[r2SCAN on HSE06 geometries] o-hafnia (space group Pca2_1), hydrogen-titanium pair (H_i–Ti_Hf), charge -2, spin 1/2, about C1 symmetry, nucleus: Hf with 7 O at 2.02 to 2.30 Å, 3.72 Å from the atom with the most spin (remark: hardly checked against measurements for such a metal; the electron may be partly the host's own; the isotropic part lacks core polarization): isotropic component of the ¹⁷⁷Hf hyperfine tensor = 4.53 MHz, ¹⁷⁷Hf anisotropic hyperfine parameter b (A∥ = a + 2b) = 0.16 MHz
[PBEsol on HSE06 geometries] ordered Hf0.5Zr0.5O2 (space group Pc), yttrium-yttrium pair (Y_Zr–Y_Hf), polar orthorhombic phase, Hf and Zr in alternate (001) planes, charge -1, spin 1/2, about C1 symmetry, nucleus: Hf with 7 O at 2.05 to 2.21 Å, 2.16 Å from the atom with the most spin (remark: this charge is never the stable one; the isotropic part lacks core polarization): isotropic component of the ¹⁷⁷Hf hyperfine tensor = -15.3 MHz, ¹⁷⁷Hf anisotropic hyperfine parameter b (A∥ = a + 2b) = 0.45 MHz
[HSE06 hybrid DFT] zircon-type hafnium silicate, scandium incorporated on the hafnium sublattice (Sc_Hf), charge +1, spin 1, about C1 symmetry, nucleus: Hf with 8 O at 2.06 to 2.28 Å, 4.07 Å from the atom with the most spin (remark: a lower, rearranged state exists; the isotropic part lacks core polarization): isotropic component of the ¹⁷⁷Hf hyperfine tensor = -8.94 MHz, ¹⁷⁷Hf anisotropic hyperfine parameter b (A∥ = a + 2b) = -0.33 MHz